First-principles data

When an O vacancy with 2 N in place of 2 O beside it near the interface of orthorhombic HfO2(100) on amorphous SiO2 (in o-HfO2, 0.3 Å away from interface 1) is calculated with r2SCAN (remark: one site in one model; a metastable level in HSE06; the defect moves or rebonds away from this site; includes a wider rearrangement of the stack; the same calculation in HSE06 missed its lab check), the ε(+2/+1) − E_VBM (orthorhombic HfO2) is 0.87 eV, the ε(+1/0) − E_VBM (orthorhombic HfO2) is 0.97 eV and the ε(-1/-2) − E_VBM (orthorhombic HfO2) is 3.90 eV. We ran HSE06 on interstitial H near the interface of orthorhombic HfO2(100) on amorphous Al2O3 (3.5 Å into the amorphous Al2O3 from interface 1, bonded to 1 O at charge +1, bonded to 2 Al at charge -1) (remark: one site in one model; a metastable level; its depth differs with its charge; this method missed its lab check) and found that its ε(+1/0) − E_VBM (orthorhombic HfO2) is 5.76 eV, its (+1/0) transition level below the conduction band minimum of orthorhombic HfO2 is 0.27 eV, its Et − Ev (+1/0), a-Al2O3 is 5.33 eV and its depth of the (+1/0) defect level below the conduction band edge of amorphous Al2O3 is 0.11 eV.